Bi3Cs3Te2SSe3 (No. 8)
functional: PBEsol
remark: doubtful
average electronic part of the relative permittivity: 9.895
directionally averaged long-wavelength refractive index: 3.146

TaMo2TiSi4 (No. 25), under uniaxial strain of +3% in the [010] direction
functional: r2SCAN
distance from silicon to the furthest atom in its first coordination sphere: 3.072 Å
mean ε_trans: -1.049 %

InAu5 (No. 189)
functional: r2SCAN
density ρ: 16.87 g/cm3
mean nearest-neighbour (NN) spacing: 2.935 Å
unit cell dimension a: 5.092 Å
c: 4.822 Å
average distance from the In site to its 12 nearest neighbors: 2.943 Å

AlGeTe2 (No. 166)
functional: PBEsol
atomic volume: 25 Å3/atom

AlAgSr2 (No. 225)
functional: HSEsol
calculated band gap Eg: 0.0 eV

Zn4Nb3Hf (No. 139)
functional: HSE06
calculated band gap Eg: 0.0 eV

ZnK2Cs2P2 (No. 166), under biaxial strain of +1.5% in the (11-20) plane, other dimensions fixed
functional: r2SCAN
static dielectric constant: 9

Al2PtTi (No. 225)
functional: PBEsol
calculated band gap Eg: 0.0 eV

Hg4Na4Te3Se (No. 8)
functional: r2SCAN
hole conductivity effective mass (directional harmonic mean): 0.492 m0
highest zone-center phonon frequency of the computed cell: 215.3 cm-1
mixing enthalpy with respect to C2/m NaHgSe and C2/m NaHgTe: 2.489 meV/atom

Ga2Ag2SeSTe2 (No. 5), +0.5% equibiaxial strain in (001)
functional: r2SCAN
atomic volume: 27 Å3/atom

AgRuW2 (No. 65)
functional: rSCAN
near-Fermi-level density of states (DOS, window half-width ≈ 0.2 eV): 0.613 states/eV per atom

Rb2I2BrCl (No. 8), +2.25% shear deformation between [001] and [010]
functional: PBEsol
softest optical mode frequency at q = 0 (negative if unstable): 22.02 cm-1
average electronic part of the relative permittivity: 3.447
directionally averaged long-wavelength refractive index: 1.857

InYSTe (No. 160)
functional: r2SCAN
hole conductivity effective mass (directional harmonic mean): 0.324 m0

NiAuSn (I4/mmm)
functional: r2SCAN
atomic volume: 17 Å3/atom

IrCsTe2 (No. 194)
functional: HSE06
atomic volume: 31 Å3/atom

GeSi5C6 (No. 156)
functional: r2SCAN
atomic volume: 11 Å3/atom

Pb2Pt2Al4CaSr (No. 38)
functional: r2SCAN+SOC
enthalpy of formation: -0.7 eV atom⁻¹

NbTe2 (No. 160)
functional: r2SCAN
near-Fermi-level density of states (DOS, window half-width ≈ 0.2 eV): 0.927 states/eV per atom
mean Fermi speed: 2.609 10⁵ m/s

In2Ga2N3As (No. 8)
functional: TPSS
near-Fermi-level density of states (DOS, window half-width ≈ 0.2 eV): 0.113 states/eV per atom

Pd2KH (No. 227)
functional: r2SCAN
atomic volume: 17 Å3/atom

AlZr6N (No. 148)
functional: PBEsol
elastic stiffness constant C33: 208.4 GPa
elastic stiffness constant C44: 37.05 GPa
isotropic Poisson ratio (VRH): 0.342
longitudinal wave velocity of the polycrystalline aggregate: 5.157 km/s
isotropic aggregate VS: 2.529 km/s
ΘD (elastic): 315.1 K

Ga3Al2AsSb4 (R3m), -0.8% uniaxial strain along [0001]
functional: HSE06
atomic volume: 28 Å3/atom

Cs2K2Mg4SbAs3 (I4mm), +1.5% biaxial strain in the (001) plane, other dimensions held
functional: PBEsol
softest optical mode frequency at q = 0 (negative if unstable): 49.37 cm-1

Sn2Si2CGe3 (No. 38), under uniaxial strain of -3% in the [001] direction
functional: PBEsol
softest optical mode frequency at q = 0 (negative if unstable): 42.77 cm-1